Calculated properties

| Compound | Case | Functional | Remark | Result |
|---|---|---|---|---|
| inward diffusion of F at the Si-terminated (10-11) facet of the hexagonal phase of MoSi2 | 9.8 at./nm² of adsorbed F (7 per simulation cell), surface-to-subsurface migration of the weakest-bound atom between its most stable sites, final depth up to 2.15 Å, others as surface spectators | r2SCAN+rVV10 on rescaled rev-vdW-DF2 geometries | not checked against measurements; metastable, as a structure with a displaced host atom lies lower; a whole plane shifted sideways, so it may depend on the slab's size; the saddle leads to a state with another adatom moved; not the effective barrier, as the route passes a lower minimum that would trap the atom | transition-state energy relative to the initial state, excluding zero-point energy 4.19 eV |
| the reaction Cu(CF3C(O)CC(CF3)O)(hfac)* → Cu(hfac)* + CF3C(O)CC(CF3)O* on Al/Cu-terminated θ-CuAl2(101) | hfac: hexafluoroacetylacetonate | rev-vdW-DF2 | - | stretched Cu-O bond length in the TS geometry (bond breaking) 2.31 Å; imaginary frequency of the transition state (magnitude, rigid slab) 15 cm-1; net charge on the adsorbate at the saddle point (Bader partitioning) -3.19 e; zero-point vibrational energy correction to the forward reaction barrier -0.02 eV |
| Ta(HF)(NH)* dissociation into Ta(NH)* + HF* on the nitrogen-terminated (10-11) surface of ε-TaN | - | harmonic transition-state theory on optB88-vdW//rev-vdW-DF2 | the same calculation in rev-vdW-DF2 missed its lab check on barriers; freeing the products takes more than this barrier; a reactant or product has no intact minimum; further bonds break past the saddle | log10(k_1/s⁻¹), forward step, T = 200 °C 11.5; log10(k_1/s⁻¹), forward step, T = 300 °C 11.7; log10(k_1/s⁻¹), forward step, T = 400 °C 11.9 |
| O on N's site with added H near the interface of Al2O3 on GaN(0001) | in the GaN, 0.9 Å away from interface 1 with Al2O3, gallium face (0001) | hybrid DFT (HSE06) | one site in one model | total spin moment in charge state +2 0.00 μB |
| bare (110)-oriented tungsten surface | C atom (bonded to H and 2 C, and to W of the surface; C-C 1.44 to 1.45 Å, C-surface W 2.52 Å; one of 2 alike) of intact adsorbed benzaldehyde, coverage 0.88 × 10¹⁴ cm⁻² | r2SCAN on r2SCAN+rVV10 geometries | - | ground-state QTAIM charge of C -0.24 e; Bader charge on core-ionised C, counting the hole's positive charge -1.23 e; core-hole-induced increase in the adsorbate's Bader electron count (overestimates CT) 0.83 |
| glassy As2Se3 | reaction Se-Se + HF → Se-F + H-Se of one molecule with one Se-Se bond, one 2.37 Å bond taken as representative, with the attacked Se bonded to 1 Se and 1 As and the leaving Se bonded to 1 Se and 1 As at an angle of 90° to the bond | r2SCAN on r2SCAN+rVV10 geometries | the same calculation in r2SCAN+rVV10 missed its lab check on reaction energies; a learned potential made the glass | E(product) − E(empty glass) − E(free molecule) 1.53 eV |
| second transition structure for HO2⁻ oxidation of the Si-Ge bond in water, SiH2(GeH3)-GeH3 cluster representing SiGe | 2 further explicit waters, etchant at 1 mol/L, multistep oxidation; at this point: Ge-O forms, Si-Ge breaks, O-O breaks and H transfer | ωB97M-V/SMD//B3LYP-D4 | - | bond order (Wiberg) of the Si–Ge linkage to the departing fragment 0.60; IAO partial charge of the central Si 0.65 e; IAO charge q(Ge) of the leaving atom 0.06 e |
| LiF(100) | ligand transfer F* + SiHCl(CH3)2 → Cl* + SiHF(CH3)2, which hands Cl to a top Li atom (originally bonded to 5 F), 1.18 nm² cell | r2SCAN+rVV10 | this method missed its lab check on barriers; the saddle covers only part of the step | energy barrier from the adsorbed state 0.94 eV; ΔE_TS (relative to the separated reactants) 0.57 eV; backward barrier from the adsorbed product state 0.09 eV |